When Sn4Si3C (P3m1, no. 156) is calculated with MACE-MPA-0 (machine-learned potential) (remark: without LO-TO splitting), the highest optical phonon frequency at Γ is 457 cm⁻¹.
When BiYNa2O4 (P2/m, no. 10) is calculated with PBEsol (remark: without LO-TO splitting), the highest optical phonon frequency at Γ is 469 cm⁻¹.
When S (Cmme) is calculated with PET-OMat-S+D3(BJ) (machine-learned potential) (remark: doubtful: it relaxed to a cell whose proportions differ from the given one's by over 8%; without LO-TO splitting), the highest optical phonon frequency at Γ is 733 cm⁻¹. In the lab, S (orthorhombic (rhombic), Fddd) shows a highest zone-centre phonon of 473 cm⁻¹ (polycrystal, 300 K, Raman-active Ag internal mode, Raman scattering).
When InAuMg2 (P4/mmm, no. 123) is calculated with PET-OMAD-S (machine-learned potential) (remark: without LO-TO splitting), the highest optical phonon frequency at Γ is 273 cm⁻¹.
When Ta5Fe (P4/mmm) (+1.2% biaxial strain in the (100) plane) is calculated with PBEsol (remark: without LO-TO splitting), the highest optical phonon frequency at Γ is 225 cm⁻¹.
When In4NP2As (Pm, no. 6) is calculated with GFN1-xTB (tight binding) (remark: without LO-TO splitting), the highest optical phonon frequency at Γ is 399 cm⁻¹.
When MoCa2O5 (C2, no. 5) (external pressure of 9 GPa) is calculated with PBEsol (remark: without LO-TO splitting), the highest optical phonon frequency at Γ is 822 cm⁻¹.
We ran PBEsol on TaNiSi (F-43m) (+2% biaxial strain in the (001) plane) (remark: without LO-TO splitting) and found that its highest optical phonon frequency at Γ is 321 cm⁻¹.
We ran rVV10 on Ti4HfS4Se6 (P3m1, no. 156) ([1-100] axis strained uniaxially by -1.2%) (remark: without LO-TO splitting) and found that its highest optical phonon frequency at Γ is 340 cm⁻¹.
When YAcNa2S4 (P2/m, no. 10) (external pressure of 3 GPa) is calculated with PET-MAD-S 1.6 (machine-learned potential) (remark: without LO-TO splitting), the highest optical phonon frequency at Γ is 309 cm⁻¹.
We ran r2SCAN on RuRb4O4 (C2/m, no. 12) (sheared by +3.38% between the [100] and [010] axes) (remark: without LO-TO splitting) and found that its highest optical phonon frequency at Γ is 691 cm⁻¹.
When InV2N (R-3m, no. 166) is calculated with PBEsol (remark: without LO-TO splitting), the highest optical phonon frequency at Γ is 637 cm⁻¹.
When Mg3CdSeTe3 (R3m, no. 160) (external pressure of 2 GPa) is calculated with PBEsol (remark: without LO-TO splitting), the highest optical phonon frequency at Γ is 319 cm⁻¹.
When Ag2Pt3Ba (P6/mmm, no. 191) is calculated with vdW-DF2 (remark: without LO-TO splitting), the highest optical phonon frequency at Γ is 171 cm⁻¹.
When Al3InSb2P2 (P3m1, no. 156) ([1-100] axis strained uniaxially by +1%) is calculated with PET-MAD-S 1.6 (machine-learned potential) (remark: without LO-TO splitting), the highest optical phonon frequency at Γ is 426 cm⁻¹.
When AlWO4 (C2/m, no. 12) ((001)-plane biaxial strain: +2%) is calculated with HSE06 (remark: without LO-TO splitting), the highest optical phonon frequency at Γ is 888 cm⁻¹.
When LuWO4 (P2/c) (at 20 GPa) is calculated with PET-OMAD-S (machine-learned potential) (remark: without LO-TO splitting), the highest optical phonon frequency at Γ is 815 cm⁻¹.
We ran GAM on Ni3Co (I4/mmm, no. 139) (remark: without LO-TO splitting) and found that its highest optical phonon frequency at Γ is 288 cm⁻¹.
We ran vdW-DF-C09 on InV3 (Pm-3n, no. 223) (remark: without LO-TO splitting) and found that its highest optical phonon frequency at Γ is 252 cm⁻¹.
We ran HSE06 on GaAl2B2N5 (Cm) (+1.8% shear strain between [001] and [010]) (remark: without LO-TO splitting) and found that its highest optical phonon frequency at Γ is 1028 cm⁻¹.
We ran r2SCAN on MgCd3SeTe3 (R3m) (+2.4% shear strain between [11-20] and [0001]) (remark: without LO-TO splitting) and found that its highest optical phonon frequency at Γ is 256 cm⁻¹.
We ran r2SCAN on VTl2F6 (Fm-3m, no. 225) ([111] axis strained uniaxially by +1.6%) (remark: doubtful: the cells may be in different spin or electronic states, so their differences needn't come from the stated change; without LO-TO splitting) and found that its highest optical phonon frequency at Γ is 594 cm⁻¹.
When HfSc2O (P63/mmc, no. 194) is calculated with PBEsol (remark: without LO-TO splitting), the highest optical phonon frequency at Γ is 387 cm⁻¹.
When ZnTi2 (P-62m, no. 189) is calculated with PET-OMat-S (machine-learned potential) (remark: without LO-TO splitting), the highest optical phonon frequency at Γ is 317 cm⁻¹.